a-SiO2 (4.1 OH/nm²), reaction O-H* + RuO4 → O-RuO3(OH)* at a full inhibitor layer of 1,2,4-triazole (bound by triazole + OH* → C2H2N3* + H2O; 3.4 per nm²), cell footprint 1.45 nm², gas pressure set to 10 Pa
functional: transition-state theory on optB88-vdW//r2SCAN+rVV10
remark: not checked against measurements; an unconfirmed saddle; one patch of a glass that a learned potential made; the slab has a lower form; with estimated vibrations
log10 of the rate constant from the adsorbed state in s⁻¹ at 250 °C: -2.8